Computed values

r2SCAN+rVV10 predicts that an antipolar o-HfO₂ (001) film (Pbca, freestanding, 6 cation layers thick) (indexed on a 10.0 × 5.2 × 5.0 Å cell, at -1.5% biaxial strain, bare) (remark: not checked against measurements) has a surface energy (mean of both faces, relative to the equally strained crystal) of 2.3 J/m2, an excess energy over the strain-free bulk monoclinic polymorph (P21/c) of 643.2 meV per cation, a bulk energy difference ΔE (equally strained parent crystal minus unstrained monoclinic P21/c) of 48.8 meV per cation and a vacuum-level difference ΔE_vac between the two sides (absolute value) of 0.00 eV.

LDA on r2SCAN+rVV10 geometries gives a Pca2_1 ZrO₂ (001) slab in vacuum (3 cation layers) (polar axis c, with 1 × (F⁻ added on the positive face and O replaced by F on the negative face) per 27 Å² cell) (remark: not checked against measurements) a surface energy (mean of both faces, relative to the crystal and free HF and H2O at 0 K) of 1.1 J/m2, a ΔE vs. bulk m-phase (P21/c) and free HF and H₂O at 0 K of 648.1 meV per cation, a relative energy of the parent bulk polymorph, referenced to bulk monoclinic P21/c of 40.1 meV per cation and a vacuum level offset ΔE_vac (positive polar face minus negative polar face) of -1.28 eV.